We ran PET-OMAD-S (machine-learned potential) on ordered LiI0.5Br0.5 [P4/mmm] (remark: doubtful: the cell and its end members may not have kept one structure) and found that its ΔE_mix vs. Fm-3m LiBr and Fm-3m LiI is 26.20 meV atom⁻¹.